Ba2SeTe in Pmmn, orthorhombic by r2SCAN => V/N 40.3 Å^3/atom
HfTaNi6 in P-6m2, hexagonal, neutral Ni monovacancy (V_Ni) (site 1 of 2), 24 atoms per supercell by HSE06 => mean density of states in a window of roughly ±0.4 eV centred on E_F 0.294 states/eV per atom